DFT results

BaBi7O [P-3m1]
functional: r²SCAN
bulk modulus K: 26 GPa

cubic FeHfTe [F-43m, no. 216]
functional: HSE
theoretical minimum direct band gap: 2.26 eV
bandgap calculated with spin–orbit coupling (SOC): 1.79 eV

Ti3GaC [Pm-3m]
functional: r²SCAN
density ρ: 5.25 g/cm3
formation energy with respect to competing phases: 54 meV atom⁻¹
cohesive energy (E_coh): 5.61 eV per atom
total DOS at the Fermi energy: 0.56 per eV per atom

Ra3AlN3 [P63/m], temperature: 300
functional: Boltzmann equation in r²SCAN
average phonon linewidth-to-frequency ratio at room temperature from the Boltzmann transport equation with r2SCAN: 3.43 %
fractional contribution of intermode tunnelling to κph at room temperature from the phonon Boltzmann equation in r2SCAN: 7.28 %

triclinic TlCu3In6SiTe13 [P1, no. 1]
functional: r²SCAN+rVV10
density ρ: 5.83 g/cm3
formation energy with respect to competing phases: 32 meV atom⁻¹
cohesive energy (E_coh): 3.15 eV per atom

rhombohedral Mo3N2 [R-3m, no. 166]
functional: GGA-PBEsol
ΔHf: -0.5 eV per atom

orthorhombic Y2Ir3Ge5 [Ibam, no. 72], gap: HSE06, wavelength: 193, period: 100, width: 30, height: 150
functional: Meep, on r²SCAN
wire-grid extinction ratio (ER) at λ = 193 nm: 26.0 dB
wire grid polarizer transmission (193 nm): 31 %

tetragonal Ti3MnNi12H4 [P4/mmm, no. 123]
functional: r²SCAN
volume: 10 Å3/atom

HgSn2Se3 [R3m]
functional: HSE
theoretical minimum direct band gap: 0.59 eV

hexagonal Hf2PbC [P63/mmc, no. 194], spin-orbit: if heavy
functional: the Boltzmann equation for a metal (r²SCAN, scaled by Ziman's formula, with PBEsol's spin-orbit correction)
Ziman resistivity ρe-ph at T = 77 K (r²SCAN plus SOC correction, if any): 3.52 μΩ-cm

rhombohedral ordered CdTe0.8S0.2 (10-11) surface [R3m, no. 160]
functional: r²SCAN
surface energy γ: 0.3 J/m^2

tetragonal Fe2CoNi (101) surface [P4/mmm, no. 123]
functional: r²SCAN
surface energy γ: 2.4 J/m^2